Simulation summary

Formula; Symmetry; System; Functional; Remark; Result
monoclinic PdPt4Fe5; P2/m; (110) slab, t_film = 4.6 Å; r2SCAN; -; "density of states within about 0.2 eV of the Fermi energy 0.579 states/eV per atom; spin polarization P close to the Fermi level -52.59 %; maximum spin magnetic moment on a single atom 3.390 μ_B"
rhombohedral Al2Ag5; R-3m; (10-11) slab, t_film = 10.0 Å; vdW-DF3-opt1; doubtful: the cells may differ in a second way, such as a distortion that only some of them made, so their differences needn't come from the stated change; density of states within about 0.2 eV of the Fermi energy 0.329 states/eV per atom
monoclinic Al4Cu2Ti3; C2/m; (010) slab, t_film = 6.4 Å; r2SCAN; -; density of states within about 0.2 eV of the Fermi energy 0.823 states/eV per atom
rhombohedral dibarium nitride; R-3m; (10-11) slab, t_film = 16.8 Å; r²SCAN+D3(BJ); -; density of states within about 0.2 eV of the Fermi energy 0.480 states/eV per atom
tetragonal NiRu2Hf3; P4/mmm; (110) slab, t_film = 6.8 Å; HSE06; -; density of states within about 0.2 eV of the Fermi energy 0.486 states/eV per atom
tetragonal WTaSi4; P4/mmm; -; LDA; -; density of states within about 0.2 eV of the Fermi energy 0.217 states/eV per atom
trigonal ScYSb2; P-3m1; (10-10) slab, t_film = 14.5 Å; r2SCAN; -; density of states within about 0.2 eV of the Fermi energy 0.120 states/eV per atom
cubic CoIrHfSc; F-43m; -; BEEF-vdW; -; "density of states within about 0.2 eV of the Fermi energy 0.462 states/eV per atom; average Fermi velocity 4.035 10⁵ m/s; spin polarization P close to the Fermi level 43.98 %; maximum spin magnetic moment on a single atom 1.143 μ_B"
AlB2-type ScB2; P6/mmm; -; PBEsol; -; "density of states within about 0.2 eV of the Fermi energy 0.307 states/eV per atom; average Fermi velocity 6.066 10⁵ m/s"
Ta3Cu2Al3; P3m1; (11-20) surface, 8.7 Å film; HSE06; -; density of states within about 0.2 eV of the Fermi energy 0.419 states/eV per atom
hexagonal Sn2GaY6; P-62m; (10-10) slab, t_film = 21.3 Å; r²SCAN+SOC; -; density of states within about 0.2 eV of the Fermi energy 1.288 states/eV per atom
orthorhombic CrV3; Immm; -; vdW-DF-cx; -; "density of states within about 0.2 eV of the Fermi energy 1.224 states/eV per atom; average Fermi velocity 3.287 10⁵ m/s"
YbRu2Si2; I4/mmm; (100) surface, 8.3 Å film; BEEF-vdW; -; density of states within about 0.2 eV of the Fermi energy 0.514 states/eV per atom
monoclinic MoNb6; C2/m; -; SOGGA; -; density of states within about 0.2 eV of the Fermi energy 1.253 states/eV per atom
rhombohedral CrMgO3; R-3; (10-11) slab, t_film = 8.2 Å; PBEsol; -; "density of states within about 0.2 eV of the Fermi energy 0.379 states/eV per atom; spin polarization P close to the Fermi level 100 %; maximum spin magnetic moment on a single atom 2.036 μ_B"
Ti3AuAl2; P4/mmm; (110) surface, 6.0 Å film; r²SCAN+SOC; -; density of states within about 0.2 eV of the Fermi energy 1.098 states/eV per atom
orthorhombic Zn6CaSr5; Cmmm; (100) slab, t_film = 8.0 Å; r²SCAN+SOC; -; density of states within about 0.2 eV of the Fermi energy 0.852 states/eV per atom
Ti3Nb2Ru5; P4/mmm; -; HISS; -; density of states within about 0.2 eV of the Fermi energy 0.251 states/eV per atom
tetragonal W4VTa; P4/mmm; (110) slab, t_film = 4.4 Å; HSE12+SOC; -; density of states within about 0.2 eV of the Fermi energy 0.745 states/eV per atom
Ca3Sn; P63/mmc; (0001) surface, 8.3 Å film; r²SCAN+D3(BJ); -; density of states within about 0.2 eV of the Fermi energy 0.436 states/eV per atom
Ti3In; Pm-3m; (111) surface, 4.7 Å film; r2SCAN; -; density of states within about 0.2 eV of the Fermi energy 1.920 states/eV per atom
hexagonal Zr2Hf; P6/mmm; (10-11) slab, t_film = 10.0 Å; r²SCAN+SOC; -; density of states within about 0.2 eV of the Fermi energy 1.287 states/eV per atom
Si5C3; P3m1; -; HSE03; -; density of states within about 0.2 eV of the Fermi energy 0.152 states/eV per atom
orthorhombic ordered LaGa0.5Al2.5; Amm2; (010) slab, t_film = 9.9 Å; HSEsol+SOC; doubtful; density of states within about 0.2 eV of the Fermi energy 0.446 states/eV per atom
cubic iron; Fm-3m; -; r2SCAN; -; "density of states within about 0.2 eV of the Fermi energy 0.778 states/eV per atom; average Fermi velocity 4.083 10⁵ m/s; spin polarization P close to the Fermi level -69.05 %"
tetragonal IrSrSi; P4/nmm; -; HSEsol; -; density of states within about 0.2 eV of the Fermi energy 0.406 states/eV per atom
cubic RuNbTa2; Fm-3m; (110) slab, t_film = 9.0 Å; r²SCAN+SOC; -; density of states within about 0.2 eV of the Fermi energy 0.874 states/eV per atom
YNbAsO; P4/nmm; -; LDA; -; density of states within about 0.2 eV of the Fermi energy 0.550 states/eV per atom
Ta; Im-3m; (001) surface, 8.2 Å film; HSEsol; -; density of states within about 0.2 eV of the Fermi energy 0.636 states/eV per atom
monoclinic MoWTaSe6; Cm; atomically thin sheet, 2-layer; LDA; -; density of states within about 0.2 eV of the Fermi energy 0.447 states/eV per atom
trigonal Zn2Ag2MgSr; P-3m1; (10-10) slab, t_film = 11.7 Å; BEEF-vdW; doubtful; density of states within about 0.2 eV of the Fermi energy 0.444 states/eV per atom
monoclinic Al3Ru5Ti2; P2/m; (110) slab, t_film = 8.3 Å; PBEsol; -; density of states within about 0.2 eV of the Fermi energy 0.738 states/eV per atom